First-principles data

At the BEEF-vdW level, Ti4NbN5 (space group I4/m, tetragonal) (compare: mixture) shows a formation energy calculated with the BEEF-vdW functional of -1.494 eV per atom, a formation energy uncertainty from the BEEF-vdW ensemble of 0.225 eV per atom, an uncertainty in the energy above the competing-phase mixture of 8 meV/atom and an ensemble fraction with E < E(competing-phase mixture) of 0.00 %.